Calculated properties

r2SCAN+U+rVV10 predicts that Rb2CaCrCl6 in I4/mmm has a ΔEf of -2.1 eV per atom.